Simulation summary

When SrCaPb2TeS3 (Pm) is calculated with hybrid DFT (HSE06), the calculated E_g^dir is 2.237 eV.

We ran vdW-DF on Zn2SiO4 (I-42m) (remark: without LO-TO splitting) and found that its highest Γ-point phonon frequency is 844 cm^-1.

When BaMgAg2V2O8 (P-3) (+2.25% strain applied along the [1-100] axis) is calculated with DFT (PBEsol), the strain-induced change in total energy is 1.967 meV/atom and the σ_uniaxial (tensile > 0) is 2.111 GPa.

When FrRb2Ag3Sb2 (R-3m) is calculated with DFT (PBEsol), the single-crystal elastic constant C13 is 14.10 GPa, the single-crystal elastic constant C33 is 34.15 GPa, the single-crystal elastic constant C44 is 13.02 GPa, the Poisson's ratio (Hill) is 0.281, the polycrystalline longitudinal sound velocity is 2.378 km/s and the shear sound speed (polycrystalline) is 1.313 km/s.

We ran DFT (PBEsol) on In5N2P2As (Imm2) and found that its softest optical mode frequency at q = 0 (negative if unstable) is 41.51 cm^-1.

We ran DFT (r2SCAN) on CsTlIn2I4 (P2/m) (-1% strain applied along the [010] axis) and found that its cell parameter a is 8.855 Å, its b-axis length is 5.038 Å, its unit-cell edge length c is 8.870 Å, its theoretical density is 4.767 g/cc, its average distance from each atom to its closest neighbor is 3.537 Å and its shortest bond length from In to its first coordination sphere is 3.466 Å.

When Ti3HfCN3 (I4mm) is calculated with DFT (r2SCAN), the ρ(300 K) is 20.5 μΩ-cm.

We ran DFT (r2SCAN) on FeCr2S4 (C2/m) (-2.4% biaxial strain in (001), no Poisson relaxation) and found that its electronic density of states near the Fermi level (within about 0.2 eV) is 0.523 states/eV per atom, its strain-induced change in total energy is 15.32 meV/atom and its mean in-plane stress (negative in compression) is -8.093 GPa.

When SrCdO2 (Pnma) is calculated with DFT (PBEsol), the softest optical mode frequency at q = 0 (negative if unstable) is 60.10 cm^-1.

We ran DFT (PBEsol) on SrPt2Cd3 (P6/mmm) and found that its single-crystal elastic constant C33 is 191.7 GPa, its single-crystal elastic constant C44 is 41.98 GPa, its Poisson's ratio (Hill) is 0.325, its polycrystalline longitudinal sound velocity is 3.618 km/s, its shear sound speed (polycrystalline) is 1.843 km/s and its Debye temperature derived from elastic moduli is 221.5 K.

When Hf3NbPd8 (Immm) is calculated with DFT (r2SCAN) (remark: without LO-TO splitting), the highest Γ-point phonon frequency is 199 cm^-1.

We ran r²SCAN-L on HfNb2Ti3N6 (P312) and found that its calculated energy gap is 0.00 eV.